Calculated properties

compound, symmetry, functional, distance to the next valence band [eV]
Al2La4O9, #14, DFT-r2SCAN, 0.00
KBaPO4 (potassium barium phosphate), #62, DFT-r2SCAN, 0.00
AsF8H2K, #12, DFT-r2SCAN, 0.02
C2MgO6Rb2, #166, DFT-r2SCAN, 0.23
Se2Te, #3, r2SCAN+rVV10, 0.03
Pb2TeS, R-3m, r2SCAN+rVV10, 0.78
double perovskite Ba2LuNbO6, -, DFT-r2SCAN, 0.00
Ag3P4S12Tl5, #15, r2SCAN+rVV10, 0.00
C14H10, P21, r2SCAN+rVV10, 0.30
F11Hf2Y, #72, DFT-r2SCAN, 0.00
Cs3LaNb2O8, #164, DFT-r2SCAN, 0.00
CaSc2Se4, Cmcm, DFT-r2SCAN, 0.09
Sr5In2P6, Pbam, r2SCAN+rVV10, 0.00
K2O12TeW3, #14, DFT-r2SCAN, 0.00
CeCs2Li2O4, #12, DFT-r2SCAN, 0.16
SrZnOS (strontium zinc oxysulfide), #61, DFT-r2SCAN, 0.01